Computed values

We ran r2SCAN+rVV10 on wz-AlN:Sr,Hf with 12.5% Sr and 12.5% Hf as percentages of all cation sites (stress-free, one quasi-random Al36Sr6Hf6N48 cell, single domain) (remark: not checked against measurements) and found that its piezoelectric constant e33 is 1.35 C/m², its piezoelectric constant e31 is -0.58 C/m², its piezoelectric constant e15 is -0.34 C/m² and its piezoelectric constant e31,f of a clamped film is -1.14 C/m².

When a free-standing 0.62 nm thick (110) film of cobalt monosilicide [No. 198] (12 atomic layers, both faces Si-terminated and cut 0.58 Å above the next Co/Si layer, with 3.7 F atoms/nm² adsorbed in an ordered layer on the top face) is calculated with PBEsol on rescaled r2SCAN geometries (remark: not checked against measurements), the adsorption energy per F atom (against ½ F2, negative if bound, without zero-point energy) is -3.81 eV.